crystal  symmetry  system  method  formation energy with Fermi level at valence band top (charge +1) [eV]  formation energy with Fermi level at valence band top (charge 0) [eV]  formation energy with Fermi level at valence band top (charge -1) [eV]  formation energy with Fermi level at valence band top (charge -2) [eV]
Cu3 S8 Ta2 Tl3  C2  tungsten at the tantalum position (W_Ta), at the defect's most favorable μ limit  r²SCAN+rVV10 with HSE06 band edges  -0.75  0.94  3.44  6.29